When tetragonal GdNi2GeSi [I4mm] is calculated with r²SCAN, the Gd 5d PDOS at EF (states/eV/Gd atom) is 0.73, the Gd 4f PDOS at EF (states/eV/Gd atom) is 0.035, the Ni 3d PDOS at EF (states/eV/Ni atom) is 0.78, the Ge 4s PDOS at EF (states/eV/Ge atom) is 0.041, the Ge 4p PDOS at EF (states/eV/Ge atom) is 0.37 and the Si 3p PDOS at EF (states/eV/Si atom) is 0.32.
We ran r2SCAN+U on monoclinic Pb2MnReO6 [C2/m] and found that its Pb 6s PDOS at EF (states/eV/Pb atom) is 0.011, its Pb 6p PDOS at EF (states/eV/Pb atom) is 0.12, its Mn 3d PDOS at EF (states/eV/Mn atom) is 0.050, its Re 5d PDOS at EF (states/eV/Re atom) is 1.32 and its O 2p PDOS at EF (states/eV/O atom) is 0.13.
When orthorhombic Sc3AsS [Pnma] is calculated with r²SCAN, the Sc 3d PDOS at EF (states/eV/Sc atom) is 0.90, the As 4s PDOS at EF (states/eV/As atom) is 0.004, the As 4p PDOS at EF (states/eV/As atom) is 0.052 and the S 3p PDOS at EF (states/eV/S atom) is 0.053.
When orthorhombic TbCoGe [Pnma] is calculated with r²SCAN, the Tb 5d PDOS at EF (states/eV/Tb atom) is 0.69, the Co 3d PDOS at EF (states/eV/Co atom) is 1.15, the Ge 4s PDOS at EF (states/eV/Ge atom) is 0.026 and the Ge 4p PDOS at EF (states/eV/Ge atom) is 0.41.
We ran r²SCAN on tetragonal Ca4YS5 [I4/mmm] and found that its Ca 3d PDOS at EF (states/eV/Ca atom) is 0.13, its Y 4d PDOS at EF (states/eV/Y atom) is 0.81 and its S 3p PDOS at EF (states/eV/S atom) is 0.024.
We ran r²SCAN on monoclinic Y3Al2Si4 [C2/m] and found that its Y 4d PDOS at EF (states/eV/Y atom) is 0.42, its Al 3p PDOS at EF (states/eV/Al atom) is 0.22 and its Si 3p PDOS at EF (states/eV/Si atom) is 0.20.
When orthorhombic ZrPt2Zn [Pmmn] is calculated with r²SCAN, the Zr 4d PDOS at EF (states/eV/Zr atom) is 0.59, the Pt 5d PDOS at EF (states/eV/Pt atom) is 0.16 and the Zn 3d PDOS at EF (states/eV/Zn atom) is 0.009.
When tetragonal Y5MgAl4 [P4/mmm] is calculated with r²SCAN, the Y 4d PDOS at EF (states/eV/Y atom) is 0.62 and the Al 3p PDOS at EF (states/eV/Al atom) is 0.16.
We ran r²SCAN on hexagonal Zr5Si3Bi [P6_3/mcm] and found that its Zr 4d PDOS at EF (states/eV/Zr atom) is 0.54, its Si 3p PDOS at EF (states/eV/Si atom) is 0.11, its Bi 6s PDOS at EF (states/eV/Bi atom) is 0.012 and its Bi 6p PDOS at EF (states/eV/Bi atom) is 0.19.
We ran r²SCAN on Y5Ni2Pd [I4/mcm] and found that its Y 4d PDOS at EF (states/eV/Y atom) is 1.07, its Ni 3d PDOS at EF (states/eV/Ni atom) is 0.28 and its Pd 4d PDOS at EF (states/eV/Pd atom) is 0.18.
We ran r²SCAN on tetragonal V2CrNi [P4/mmm] and found that its V 3d PDOS at EF (states/eV/V atom) is 0.58, its Cr 3d PDOS at EF (states/eV/Cr atom) is 0.26 and its Ni 3d PDOS at EF (states/eV/Ni atom) is 0.32.
When Hf2MoB6 [P6/mmm] is calculated with r²SCAN, the Hf 5d PDOS at EF (states/eV/Hf atom) is 0.38, the Mo 4d PDOS at EF (states/eV/Mo atom) is 1.14 and the B 2p PDOS at EF (states/eV/B atom) is 0.094.